First-principles data

DFT (r2SCAN) predicts that CeIrSi3 in I4mm (on the lattice of LuIrSi3) (remark: without LO-TO splitting) has a highest optical phonon frequency at Γ of 434 cm-1.

DFT (PBEsol) predicts that Ga4AlAs2P3 in Imm2 has an electron band mass of 0.32 m_0.

DFT (PBEsol) predicts that PbTe in Pnma (keeping the TiTe lattice) has a mean nearest-neighbour (NN) spacing of 2.780 angstrom and a mean distance between the lead site and the 8 closest atoms of 2.875 angstrom.

r2SCAN+rVV10 predicts that CoPtGe2Si2 in R-3m has a formation enthalpy of -0.29 eV atom⁻¹.